formula & space group & case & theory & result \\
\hline
ZrMoO$_4$ (zirconium molybdenum oxide) & #65 & (010)-oriented surface & r2SCAN & workfunction 5.07 eV \\
K$_3$Au$_3$Sb$_2$ (potassium gold antimonide) & #166 & - & r2SCAN+rVV10 & total magnetic moment per atom 0.00 μB per atom \\
Ca2RhIrO6 & C2/m & u: 1.0, j: 0.1, double counting: fixed, bands: r2scan, kelvin: 600 & r2SCAN+DMFT at 600 K with U = 1 eV, J = 0.1 eV and a fixed double counting & spectral weight on magnetic ions normalised to the total at the poorer edge of the DMFT energy gap, assigned 0 if there is no gap or a broad band sets it 0.00 % \\
intermetallic V$_3$Cr$_2$Ga & #164 & (10$\bar{1}$0)-oriented surface, without spin polarization & PBEsol & surface energy γ 3.03 J/m2 \\